Formula & Theory & Remark & Result \\
\hline
Hf$_{24.7}$Si$_{3}$Zr$_{3}$Ta$_{2.3}$O$_{67.1}$ glass & r²SCAN+rVV10 & a learned potential made the glass & harmonic heat capacity (500 K) 0.351 J/(g K); harmonic heat capacity (600 K) 0.364 J/(g K) \\
amorphous Sb15Se54S31 & r²SCAN+rVV10 & a learned potential made the glass & harmonic heat capacity (500 K) 0.343 J/(g K); harmonic heat capacity (600 K) 0.346 J/(g K) \\
amorphous Hf85Mg10La5 oxide & r²SCAN+rVV10 & a learned potential made the glass & harmonic heat capacity (500 K) 0.336 J/(g K); harmonic heat capacity (600 K) 0.347 J/(g K) \\
Si–Zr–O–N glass (32.4 at.% Si, 2.8 at.% Zr, 53.8 at.% O and 11 at.% N) & r²SCAN+rVV10 & a learned potential made the glass & harmonic heat capacity (100 K) 0.225 J/(g K); harmonic heat capacity (150 K) 0.367 J/(g K); harmonic heat capacity (200 K) 0.489 J/(g K); harmonic heat capacity (250 K) 0.592 J/(g K); harmonic heat capacity (300 K) 0.679 J/(g K); harmonic heat capacity (400 K) 0.810 J/(g K) \\
AsTe glass (atomic ratio As:Te = 37:63) & r²SCAN+rVV10 & a learned potential made the glass & harmonic heat capacity (100 K) 0.183 J/(g K); harmonic heat capacity (150 K) 0.206 J/(g K); harmonic heat capacity (200 K) 0.216 J/(g K); harmonic heat capacity (250 K) 0.221 J/(g K); harmonic heat capacity (300 K) 0.224 J/(g K); harmonic heat capacity (400 K) 0.227 J/(g K) \\
Si$_{25.4}$Zn$_{11.9}$O$_{62.7}$ glass & r²SCAN+rVV10 & a learned potential made the glass & harmonic heat capacity (100 K) 0.260 J/(g K); harmonic heat capacity (150 K) 0.385 J/(g K); harmonic heat capacity (200 K) 0.487 J/(g K); harmonic heat capacity (250 K) 0.570 J/(g K); harmonic heat capacity (300 K) 0.639 J/(g K); harmonic heat capacity (400 K) 0.742 J/(g K) \\
AgTe glass (atomic ratio Ag:Te = 14:86) & r²SCAN+rVV10 & a learned potential made the glass & harmonic heat capacity (100 K) 0.174 J/(g K); harmonic heat capacity (150 K) 0.187 J/(g K); harmonic heat capacity (200 K) 0.192 J/(g K); harmonic heat capacity (250 K) 0.195 J/(g K); harmonic heat capacity (300 K) 0.196 J/(g K); harmonic heat capacity (400 K) 0.198 J/(g K) \\
Hf$_{19.9}$Si$_{8.2}$La$_{6.2}$O$_{65.6}$ glass & r²SCAN+rVV10 & a learned potential made the glass & harmonic heat capacity (100 K) 0.138 J/(g K); harmonic heat capacity (150 K) 0.202 J/(g K); harmonic heat capacity (200 K) 0.252 J/(g K); harmonic heat capacity (250 K) 0.290 J/(g K); harmonic heat capacity (300 K) 0.319 J/(g K); harmonic heat capacity (400 K) 0.358 J/(g K) \\
amorphous Al79La14B7 oxynitride with 10% N & r²SCAN+rVV10 & a learned potential made the glass & harmonic heat capacity (500 K) 0.791 J/(g K); harmonic heat capacity (600 K) 0.831 J/(g K) \\
Si–B–Al–O–N glass (28.7 at.% Si, 4.4 at.% B, 3.7 at.% Al, 50.6 at.% O and 12.6 at.% N) & r²SCAN+rVV10 & a learned potential made the glass & harmonic heat capacity (500 K) 0.993 J/(g K); harmonic heat capacity (600 K) 1.06 J/(g K) \\
amorphous Fe67Co17P11W5 & r2SCAN & a learned potential made the glass; some cells are partly ordered & harmonic heat capacity (500 K) 0.402 J/(g K); harmonic heat capacity (600 K) 0.406 J/(g K) \\
amorphous Hf78W22 oxide & r²SCAN+rVV10 & a learned potential made the glass & harmonic heat capacity (100 K) 0.122 J/(g K); harmonic heat capacity (150 K) 0.177 J/(g K); harmonic heat capacity (200 K) 0.221 J/(g K); harmonic heat capacity (250 K) 0.254 J/(g K); harmonic heat capacity (300 K) 0.279 J/(g K); harmonic heat capacity (400 K) 0.311 J/(g K) \\
Mg$_{16}$Al$_{14.4}$Si$_{10.7}$O$_{58.9}$ glass & r²SCAN+rVV10 & a learned potential made the glass & harmonic heat capacity (500 K) 1.03 J/(g K); harmonic heat capacity (600 K) 1.08 J/(g K) \\
amorphous Al80Y20 oxide & r²SCAN+rVV10 & a learned potential made the glass & harmonic heat capacity (500 K) 0.833 J/(g K); harmonic heat capacity (600 K) 0.873 J/(g K) \\
amorphous In50Mg30W20 oxide & r²SCAN+rVV10 & a learned potential made the glass & harmonic heat capacity (500 K) 0.462 J/(g K); harmonic heat capacity (600 K) 0.477 J/(g K) \\
GeSiSbSe glass (atomic ratio Ge:Si:Sb:Se = 27:22:12:39) & r²SCAN+rVV10 & a learned potential made the glass & harmonic heat capacity (100 K) 0.214 J/(g K); harmonic heat capacity (150 K) 0.265 J/(g K); harmonic heat capacity (200 K) 0.293 J/(g K); harmonic heat capacity (250 K) 0.310 J/(g K); harmonic heat capacity (300 K) 0.321 J/(g K); harmonic heat capacity (400 K) 0.333 J/(g K) \\
Sn$_{18.4}$Ga$_{9.8}$Si$_{4.3}$Zn$_{3.6}$O$_{63.8}$ glass & r²SCAN+rVV10 & a learned potential made the glass & harmonic heat capacity (100 K) 0.175 J/(g K); harmonic heat capacity (150 K) 0.264 J/(g K); harmonic heat capacity (200 K) 0.334 J/(g K); harmonic heat capacity (250 K) 0.388 J/(g K); harmonic heat capacity (300 K) 0.429 J/(g K); harmonic heat capacity (400 K) 0.482 J/(g K) \\
GeAsTe glass (atomic ratio Ge:As:Te = 35:31:34) & r²SCAN+rVV10 & a learned potential made the glass & harmonic heat capacity (500 K) 0.267 J/(g K); harmonic heat capacity (600 K) 0.268 J/(g K) \\
GeTeSe glass (atomic ratio Ge:Te:Se = 15:10:75) & r²SCAN+rVV10 & a learned potential made the glass & harmonic heat capacity (500 K) 0.295 J/(g K); harmonic heat capacity (600 K) 0.297 J/(g K) \\
amorphous Zn64In36 oxide & r²SCAN+rVV10 & a learned potential made the glass & harmonic heat capacity (500 K) 0.489 J/(g K); harmonic heat capacity (600 K) 0.502 J/(g K) \\
amorphous Hf71Al16Ta8Zr5 oxide & r²SCAN+rVV10 & a learned potential made the glass & harmonic heat capacity (100 K) 0.122 J/(g K); harmonic heat capacity (150 K) 0.184 J/(g K); harmonic heat capacity (200 K) 0.234 J/(g K); harmonic heat capacity (250 K) 0.272 J/(g K); harmonic heat capacity (300 K) 0.300 J/(g K); harmonic heat capacity (400 K) 0.338 J/(g K) \\
Si$_{20.9}$Mg$_{18.6}$O$_{60.5}$ glass & r²SCAN+rVV10 & a learned potential made the glass & harmonic heat capacity (100 K) 0.277 J/(g K); harmonic heat capacity (150 K) 0.452 J/(g K); harmonic heat capacity (200 K) 0.595 J/(g K); harmonic heat capacity (250 K) 0.710 J/(g K); harmonic heat capacity (300 K) 0.802 J/(g K); harmonic heat capacity (400 K) 0.934 J/(g K) \\
SiBN:H glass (5 at.% Si, 60 at.% B, 27 at.% N and 8 at.% H, mass density 2.475 g cm⁻³) & r²SCAN+rVV10 & a learned potential made the glass & harmonic heat capacity (100 K) 0.164 J/(g K); harmonic heat capacity (150 K) 0.353 J/(g K); harmonic heat capacity (200 K) 0.562 J/(g K); harmonic heat capacity (250 K) 0.764 J/(g K); harmonic heat capacity (300 K) 0.947 J/(g K); harmonic heat capacity (400 K) 1.24 J/(g K) \\
CoBC glass (atomic ratio Co:B:C = 70:23:7) & r2SCAN & a learned potential made the glass & harmonic heat capacity (500 K) 0.519 J/(g K); harmonic heat capacity (600 K) 0.531 J/(g K) \\
GeSbSe glass (atomic ratio Ge:Sb:Se = 38:25:37) & r²SCAN+rVV10 & a learned potential made the glass & harmonic heat capacity (100 K) 0.206 J/(g K); harmonic heat capacity (150 K) 0.243 J/(g K); harmonic heat capacity (200 K) 0.260 J/(g K); harmonic heat capacity (250 K) 0.268 J/(g K); harmonic heat capacity (300 K) 0.273 J/(g K); harmonic heat capacity (400 K) 0.279 J/(g K) \\
amorphous Ge9Se81S10 & r²SCAN+rVV10 & a learned potential made the glass & harmonic heat capacity (500 K) 0.331 J/(g K); harmonic heat capacity (600 K) 0.333 J/(g K) \\
Si–Mg–O–N glass (36.2 at.% Si, 5.4 at.% Mg, 19.9 at.% O and 38.6 at.% N) & r²SCAN+rVV10 & a learned potential made the glass & harmonic heat capacity (500 K) 0.973 J/(g K); harmonic heat capacity (600 K) 1.04 J/(g K) \\
In$_{34.4}$Sn$_{4.7}$O$_{60.9}$ glass & r²SCAN+rVV10 & a learned potential made the glass & harmonic heat capacity (500 K) 0.415 J/(g K); harmonic heat capacity (600 K) 0.426 J/(g K) \\
Si–Al–O–N glass (29.3 at.% Si, 12.6 at.% Al, 19.2 at.% O and 38.9 at.% N) & r²SCAN+rVV10 & a learned potential made the glass & harmonic heat capacity (500 K) 0.971 J/(g K); harmonic heat capacity (600 K) 1.04 J/(g K) \\
amorphous Fe79B14Si7 & r2SCAN & a learned potential made the glass & harmonic heat capacity (500 K) 0.496 J/(g K); harmonic heat capacity (600 K) 0.504 J/(g K) \\
Si–Al–O–N glass (28.7 at.% Si, 10.1 at.% Al, 38.6 at.% O and 22.6 at.% N) & r²SCAN+rVV10 & a learned potential made the glass & harmonic heat capacity (500 K) 0.975 J/(g K); harmonic heat capacity (600 K) 1.04 J/(g K) \\
Zr$_{5}$TaN$_{4}$ glass & r2SCAN & a learned potential made the glass; some cells are partly ordered & harmonic heat capacity (100 K) 0.150 J/(g K); harmonic heat capacity (150 K) 0.211 J/(g K); harmonic heat capacity (200 K) 0.252 J/(g K); harmonic heat capacity (250 K) 0.280 J/(g K); harmonic heat capacity (300 K) 0.299 J/(g K); harmonic heat capacity (400 K) 0.322 J/(g K) \\